DFT results

[r²SCAN] monoclinic SnPtS3Se [Pm]: optical absorption threshold at 10 per micron = 1.696 eV, optical reflectivity at a wavelength of 589 nm = 36.96 %, optical constant n at 589 nm = 3.947, absorption index k at 589 nm = 0.756, optical constant n at 193 nm = 2.113, absorption index k at 193 nm = 1.880
[r²SCAN] tetragonal YAu5Al2 [I4/mmm], with the lattice vectors of YPd5Al2: density of states N(E) averaged over approximately EF ± 0.2 eV = 0.367 states/eV per atom
[GGA-PBEsol] orthorhombic MnCoNi6 [Pmm2]: longest center-to-vertex distance in the Co coordination polyhedron = 2.467 Å
[HSE] Cu2ZnCdGa2S6 [P1]: computed E_gap = 1.6 eV
[DFT-LDA] monoclinic C11H7N [P2_1], P = 3 GPa: computed E_gap = 2.4 eV
[DFT-LDA] NaBeAs [P63/mmc], -2% biaxial strain in the (10-10) plane: computed E_gap = 1.0 eV
[PET-OMAD-S (machine-learned potential)] monoclinic Mg2PbHg9S6Te6 [Cm]: average volume per atom = 30 Å³/atom
[SevenNet-0 (machine-learned potential)] hexagonal ZnBi2 [P6/mmm] (remark: doubtful: it relaxed to a cell whose proportions differ from the given one's by over 8%): ΔEf = 0.2 eV/atom